DFT results

r²SCAN run on Ag₆AuSn (Pmm2) finished: CIELAB lightness L* = 90, CIE 1976 a* coordinate = -1, CIELAB b* = 7, colour coordinate C* (CIELAB) = 7